Calculated properties

process H2O + Si(OH)2(CH2SiH3)2 → SiH3(CH3) + Si(OH)3(CH2SiH3) in the aqueous phase, in pure water, 1 M undissociated molecules, continuum solvation only
functional: ωB97M-V/SMD//B3LYP-D4
remark: checked against only a few measurements
reaction free energy at 25 °C: -98.0 kJ mol⁻¹
electronic reaction energy ΔE: -82.6 kJ mol⁻¹

the aqueous reaction CH3C(O)OOH + Si(OH)2(SiH3)2 → CH3COOH + Si(OH)2(SiH3)(OSiH3), undissociated molecules at 1 mol/L in pure water, no explicit solvent
functional: ωB97M-V/C-PCM//B3LYP-D4
remark: checked against only a few measurements
reaction free energy at 25 °C: -550.0 kJ mol⁻¹

CH3COOH + Si(NH2)4 = Si(NH2)3(OC(O)(CH3)) + NH3 (aqueous, forward reaction), in pure water, 1 M undissociated molecules, continuum solvation only
functional: LC-ωPBE-D3(BJ)/SMD//B3LYP-D4
remark: checked against only a few measurements
reaction free energy at 25 °C: -36.8 kJ mol⁻¹

the aqueous reaction Cl2 + Si(OH)2(GeH3)2 → SiCl(OH)2(GeH3) + GeH3Cl, undissociated molecules at 1 mol/L in pure water, no explicit solvent
functional: PBE0-D3(BJ)/SMD//B3LYP-D4
remark: checked against only a few measurements
reaction free energy at 25 °C: -352.4 kJ mol⁻¹

process H2O + Ge(OH)(GeH3)(SiH3)2 → Ge(OH)2(GeH3)(SiH3) + SiH4 in the aqueous phase, in pure water, 1 M undissociated molecules, continuum solvation only
functional: PBE0-D3(BJ)/SMD//B3LYP-D4
remark: checked against only a few measurements
reaction free energy at 25 °C: -11.4 kJ mol⁻¹

the aqueous reaction HF + SiH2Br(SiH3) → HBr + SiH2F(SiH3), undissociated molecules at 1 mol/L in pure water, no explicit solvent
functional: ωB97M-V/SMD//B3LYP-D4
remark: checked against only a few measurements; the continuum hydrates HF too weakly
reaction free energy at 25 °C: -20.3 kJ mol⁻¹
electronic reaction energy ΔE: -14.0 kJ mol⁻¹

aqueous-phase reaction HF + Si(CH3)3(NHSi(OH)3) → Si(CH3)3(NH2) + SiF(OH)3, in pure water, 1 M undissociated molecules, continuum solvation only
functional: ωB97M-V/C-PCM//B3LYP-D4
remark: checked against only a few measurements
reaction free energy at 25 °C: -73.1 kJ mol⁻¹

the aqueous reaction H2O + GeH2(SiH3)2 → GeH2(OH)(SiH3) + SiH4, undissociated molecules at 1 mol/L in pure water, no explicit solvent
functional: r2SCAN-D4/SMD//B3LYP-D4
remark: checked against only a few measurements
reaction free energy at 25 °C: 2.0 kJ mol⁻¹

reaction of SiF(NHSiH3)3 with H3PO4 in aqueous solution to form SiH3(NH2) and SiF(NHSiH3)2(OP(O)(OH)2), in pure water, 1 M undissociated molecules, continuum solvation only
functional: r2SCAN-D4/SMD//B3LYP-D4
remark: checked against only a few measurements
reaction free energy at 25 °C: -29.8 kJ mol⁻¹

aqueous reaction H2O + Y(OH)2(OY(OH)2(H2O))(H2O) → Y(OH)3(H2O) + Y(OH)3(H2O), in pure water, 1 M undissociated molecules, continuum solvation only
functional: r2SCAN-D4/SMD//B3LYP-D4
remark: checked against only a few measurements
reaction free energy at 25 °C: 46.5 kJ mol⁻¹

aqueous reaction HF + Si(OH)3(OSi(OH)(OSi(OH)3)2) → Si(OH)4 + Si(OH)3(OSiF(OH)(OSi(OH)3)), in pure water, 1 M undissociated molecules, continuum solvation only
functional: PBE0-D3(BJ)/SMD//B3LYP-D4
remark: checked against only a few measurements; the continuum hydrates HF too weakly
reaction free energy at 25 °C: -14.0 kJ mol⁻¹

process CH3C(O)OOH + SiHF(SiH3)2 → CH3COOH + SiHF(SiH3)(OSiH3) in the aqueous phase, in pure water, 1 M undissociated molecules, continuum solvation only
functional: PBE0-D3(BJ)/SMD//B3LYP-D4
remark: checked against only a few measurements
reaction free energy at 25 °C: -501.8 kJ mol⁻¹

aqueous reaction H3PO4 + Si(OSiH3)3(OP(O)(OH)2) → Si(OSiH3)2(OP(O)(OH)2)2 + SiH3(OH), in pure water, 1 M undissociated molecules, continuum solvation only
functional: PBE0-D3(BJ)/SMD//B3LYP-D4
remark: checked against only a few measurements
reaction free energy at 25 °C: -6.3 kJ mol⁻¹

process H2O + Ge(GeH3)3(SiH2OH) → SiH2(OH)2 + GeH(GeH3)3 in the aqueous phase, in pure water, 1 M undissociated molecules, continuum solvation only
functional: PBE0-D3(BJ)/SMD//B3LYP-D4
remark: checked against only a few measurements
reaction free energy at 25 °C: -70.8 kJ mol⁻¹

reaction between HF and Zn(OH)(OZn(OH)(H2O)2)(H2O)2 in water yielding ZnF(OH)(H2O)2 and Zn(OH)2(H2O)2, in pure water, 1 M undissociated molecules, continuum solvation only
functional: ωB97M-V/SMD//B3LYP-D4
remark: checked against only a few measurements; the continuum hydrates HF too weakly
reaction free energy at 25 °C: -2.6 kJ mol⁻¹
electronic reaction energy ΔE: 31.6 kJ mol⁻¹

aqueous reaction HF + H4O7Si4 (SMILES O[Si]12O[SiH]3O[SiH](O[SiH](O3)O1)O2) → H3FO6Si4 (SMILES F[Si]12O[SiH]3O[SiH](O[SiH](O3)O1)O2) + H2O, in pure water, 1 M undissociated molecules, continuum solvation only
functional: ωB97M-V/SMD//B3LYP-D4
remark: checked against only a few measurements; the continuum hydrates HF too weakly
reaction free energy at 25 °C: -17.4 kJ mol⁻¹
electronic reaction energy ΔE: -26.4 kJ mol⁻¹